Computed values

Calculations on a surface Zr atom (bonded to 6 O, and to F of the adsorbate; 1.6 Å below the adsorbate-free surface's top heavy atom; one of 3 alike) beside the adsorbed product of the step WF5* → WF4* + F* (earlier: WF6 dissociates at its bond to F) on bare monoclinic ZrO2(-111) (coverage 0.75 per nm²) with HSE06 ΔSCF on r2SCAN+rVV10 geometries (remark: its lab check passed, but had no case like this; its calibration, in a metal, may not carry over; the product may have lower forms; less sure for a transition metal in a compound) yield a Zr 3d5/2 BE (vs. E_vac of the adsorbate-free surface, one-point calibration to experiment) of 187.10 eV.